Computed values

Task: estimate the MS-B86bl result for C10H9IN2O (P-1) (remark: doubtful).
Answer: hole effective mass (harmonic mean over directions) 4.415 m0

Q: What does LDA give for monoclinic SnGe5SeTe5 (Cm, no. 8)?
A: The hole effective mass (harmonic mean over directions) is 0.302 m0.

Q: What does r²SCAN+rVV10 give for Cl (Pbca) (at 4 GPa)?
A: The hole effective mass (harmonic mean over directions) is 1.607 m0.

Q: What does SOGGA give for Ga2Se2Te (I41md) (+1.5% biaxial strain in the (001) plane)?
A: The hole effective mass (harmonic mean over directions) is 0.381 m0, the strain energy is 2.033 meV/atom and the mean biaxial stress (tension positive) is 0.869 GPa.